[DFT (LDA)] Li2Mg (space group Fd-3m): density of states within about 0.2 eV of the Fermi level = 0.540 states/eV per atom
[PBE0@PBE] trigonal ordered GaSe₀.₂₅S₀.₇₅ (space group P3m1), -2.4% biaxial strain in the (0001) plane, other dimensions held: calculated band gap = 2.9 eV
[DFT-PBE] monoclinic YScTa₂O₈ (space group C2): calculated band gap = 3.8 eV
[r2SCAN+rVV10] tetragonal Sr₂HfNbO₆ (space group P4/mmm): density of states within about 0.2 eV of the Fermi level = 0.249 states/eV per atom
[DFT-PBE] TaW3S8 (space group Cm), -1% biaxial strain in the (100) plane (remark: doubtful): density of states within about 0.4 eV of the Fermi level = 0.235 states/eV per atom
[DFT-PBEsol] rhombohedral FeLa₂BiO₆ (space group R-3), +0.8% uniaxial strain along [1-100]: volume = 14 Å³ per atom
[DFT-PBEsol] orthorhombic ordered Ta₀.₅Nb₀.₅O₂ (space group Pmmm), -2.4% uniaxial strain along [010] (remark: doubtful): energy relative to the unstrained cell = 9.814 meV/atom
[revPBE] rhombohedral BiGaN₂ (space group R-3m): volume = 14 Å³ per atom